Computed values

- rhombohedral HfPd₂S₆ (No. 166), start: r²SCAN, carriers: electrons: G0W0 from r2SCAN me* (G0W0, lightest direction) 0.46 m_0, maximum eigenvalue of the G0W0 electron effective mass tensor 1.22 m_0, assured DOS mass md* for electrons from G₀W₀ 2.08 m_0, electron Fermi-surface complexity factor from one-shot GW 7.1, assured electron complexity factor (G0W0) 6.9
- rhombohedral Hf₄InS₇ (No. 166): r2SCAN+rVV10 net spin moment 0.0 μB/atom